Crystal  Symmetry  System  Method  Result
trigonal TiMoSeTe3  P3m1  neutral V_Ti (site 2 of 2), 36-atom cell, from the pure elements  rev-vdW-DF2  E_form 2.9 eV
tetragonal ordered Ba0.5Ca0.5O  P4/mmm  -  PBEsol  V/N 18 Å³/atom
(100)-oriented tetragonal LaAu2GaSi surface  P4/nmm  4.3 Å film  PBEsol  surface energy per unit area 1.2 J m-2
tetragonal CaCo2N2  I4/mcm  -  r²SCAN  heat of formation -0.3 eV per atom